Calculated properties

| Formula | Case | Theory | Remark | Isotropic ²⁹Si hyperfine parameter A_iso [MHz] | ²⁹Si anisotropic hyperfine parameter b (with A∥ = a + 2b) [MHz] |
|---|---|---|---|---|---|
| Si | gold-oxygen pair (Au(Si)–O(i)), charge 0, spin 1/2, about Cs symmetry, nucleus: Si with 4 Si at 2.35 to 2.36 Å, 2.36 Å from the atom with the most spin, mean of 2 alike | DD-PBE0 on HSE06 geometries | the isotropic part lacks core polarization | -14.6 | -4.05 |